Crystal; Space group; System; Theory; Result
AuCu3Sn4; P-3m1; +0.5% uniaxial strain along [11-20]; PBEsol; "density of states within about 0.2 eV of the Fermi level 0.325 states/eV per atom; energy relative to the unstrained cell 0.059 meV/atom; uniaxial stress, positive in tension 0.262 GPa"
Rh2Ni3; Immm; -; BEEF-vdW; "density of states within about 0.2 eV of the Fermi level 1.688 states/eV per atom; spin polarisation near the Fermi level -15.12 %; largest spin moment on one atom 0.661 μB"